With r2SCAN, we obtain for trigonal MgCd2F6 (P-31m) a computed minimum direct band gap of 4.836 eV.

Calculations on orthorhombic Ti2TaSi6 (C222) with PET-OMAD-S (machine-learned potential) yield an average volume per atom of 14.0 Å³ per atom.